Computed values

r2SCAN+rVV10 predicts that cesium silver hafnium selenide (CsAgHfSe3) [P21/m] has an energy of formation of -1.3 eV/atom.
HSE06 gives Ba2OI2 [Ibam] an energy of formation of -2.4 eV/atom.